{"formula": "ZnPt10Mn4Ge", "sg": "P2/m", "xc": "r2SCAN meta-GGA", "compression modulus [GPa]": 205}
{"formula": "Ga2Sc5Sb", "sg": "I4/mcm", "xc": "r2SCAN meta-GGA", "compression modulus [GPa]": 78}
{"formula": "RhNi3Si4", "sg": "P21/m", "xc": "r2SCAN meta-GGA", "compression modulus [GPa]": 189}
{"formula": "AlMn8NbHf2", "sg": "P3m1", "xc": "r2SCAN meta-GGA", "compression modulus [GPa]": 87}
{"formula": "Mo12CrSi23", "sg": "P1", "xc": "r2SCAN meta-GGA", "compression modulus [GPa]": 216}
{"formula": "ZrIr2", "sg": "Fd-3m", "xc": "r2SCAN meta-GGA", "compression modulus [GPa]": 266}
{"formula": "ferroelectric lithium metaniobate", "sg": "R3c", "experimental value": "bulk modulus 115.4 GPa (single crystal, 298 K, constant E, Reuss value from measured single-crystal elastic constants)", "xc": "r²SCAN+rVV10", "compression modulus [GPa]": 122}
{"formula": "Zn3Se2S", "sg": "Cc", "xc": "r2SCAN meta-GGA", "compression modulus [GPa]": 71}